Ni3InSi2 in P6/mmm by LDA -> formation energy -0.43 eV/atom
SnMgCs₂Cl₆ in Fm3̄m, No. 225 by PET-MAD-S 1.6 (machine-learned potential) -> formation energy -1.96 eV/atom
PtZr₂S₄Se₂ in P3m1, No. 156 by rVV10 -> formation energy -1.20 eV/atom
TlKH₂Br₄ in I422, No. 97 by r2SCAN+SOC -> formation energy -0.96 eV/atom
ScNiSn in P63mc by TPSS (remark: doubtful: it includes the strain energy of another functional's geometry) -> formation energy -0.63 eV/atom
AlCuI₄ in I4̄, No. 82 by WC (remark: doubtful: it includes the strain energy of another functional's geometry) -> formation energy -0.68 eV/atom
BeCN₂ in I4̄m2, No. 119 by WC (remark: doubtful: it includes the strain energy of another functional's geometry) -> formation energy -0.49 eV/atom
RuGe2 in I4/mcm by r2SCAN+SOC -> formation energy -0.08 eV/atom